At the HSE06 at r2SCAN's lattice level, the H_i–V_Ga pair in monoclinic InGaZnO4 [P2/m] (Ga and Zn ordered in rows, charge -2, Cs symmetry, local vibrational mode: the highest of 3, mainly a stretch of O-H) shows a harmonic frequency ω of 3527 cm⁻¹.

At the optB88-vdW on rev-vdW-DF2 geometries level, an ordered monolayer of the carboxylic acid C13H23F3O2 (R-COOH → RCOO* + ½ H2, R = 12,12,12-trifluorododecyl) on (110) face of bare molybdenum (4.09 molecules/nm², 2 per cell) (remark: this kind of calculation missed its lab check; such changes were mostly too negative; noisy by about 0.05 eV; a carboxylate has bent over, and binds through its carbon too) shows a work function change upon coating of 0.45 eV.

At the PBEsol ΔSCF on r2SCAN+rVV10 geometries level, a C atom (in C3H9NSi; bonded to 3 H and N; one of 2 alike) of the adsorbed product of the step O-SiMe2(NMe2)* + H → O-SiMe(NMe2)* + CH4 (earlier: SiMe2(NMe2)2 binds at O-H and loses NMe2 as HNMe2) on α-cristobalite SiO2(101) with 4.9 single silanols per nm² (coverage 0.61 per nm²) (remark: not checked against measurements; the product may have lower forms) shows a C 1s BE shift referenced to C attached to 3 H and one N in BDMADMS vapor of 0.19 eV.

According to HSE06//r2SCAN+rVV10, a rearranged form of amorphous HfO2 with F, after replacing 2.5 O per nm² by 2 F each (1.20 nm² cell) (remark: a rebuilt layer, which a real surface needn't reach; one patch of a glass that a learned potential made; the slab may be too thin) has a vacuum level offset between the modified and unmodified surfaces (modified minus unmodified), referenced to the bulk-like region of the slab of 0.47 eV.

According to transition-state theory on r2SCAN+rVV10, the reaction [C2H3O2]* + HfCp2Cl2 → Cl* + [C2H3O2]Hf(C5H5)2Cl* (HfCp2Cl2 = dichlorobis(cyclopentadienyl)hafnium) at a full inhibitor layer of acetic acid (bound by AcOH → C2H3O2* + ½ H2; 7.6 per nm²), less one molecule per cell, on bare Ru(0001) (1.57 nm² cell, gas at 10 Pa) (remark: not checked against measurements; from a constrained structure, not a true saddle; with estimated vibrations) has a log10 of the attempt frequency for reaction from the adsorbed state in s⁻¹ at 250 °C of 11.6 and a log10 of the rate constant from the adsorbed state in s⁻¹ at 250 °C of -5.5.

According to HSE06-D3(BJ)//r2SCAN+rVV10, the reaction N-H* + Mo(C6H6)2 → N-Mo(C6H6)(C6H6·H)* on non-crystalline Si3N4 with 4.3 surface NH2 and 4.3 surface NH per square nanometer (1.16 nm² of surface per supercell) (remark: r2SCAN+rVV10 missed its lab check on barriers; a lower path may exist; a structure isn't fully relaxed; an approximate top, which may be no true saddle; its edge-sharing tetrahedra may be unusually reactive; one patch of a glass that a learned potential made; the slab has a lower form) has an E_TS relative to the separated reactants of 1.03 eV.

According to r2SCAN molecular dynamics, the recoil ejection of H from the surface of Si(111), with one OH on each top Si atom (5.394 eV primary knock-on atom H, 0.01 Å deeper than the outermost atom, 1 H–O bond to the slab, directed along the normal toward vacuum, 1.15 nm² cell, 0 K, one simulation) has a displacement of H along the outward surface normal after 1.76 fs of 0.53 angstrom, a displacement of H along the outward surface normal after 4.14 fs of 1.02 angstrom, a displacement of H along the outward surface normal after 9.08 fs of 1.50 angstrom and a displacement of H along the outward surface normal after 16.5 fs of 2.02 angstrom.

According to r2SCAN+rVV10, the reaction Al* + F* + Ga(NMe2)3(g) → Al(NMe2)* + GaF(NMe2)2(g) at a top Al atom (originally bonded to 2 O and 2 F) on F-covered amorphous Al2O3 (7.2 F atoms/nm²) (periodic surface cell, 1.11 nm² in area) (remark: not checked against measurements; one patch of a glass that a learned potential made; the surface is metastable, as it has a lower form) has a ΔE_rxn for the ligand-uptake step of 0.26 eV.